Computed values

Q: What does DFT-PBEsol give for monoclinic FePd3B4 (#6)?
A: The average distance from the Pd site to its 7 nearest neighbors is 2.346 angstrom.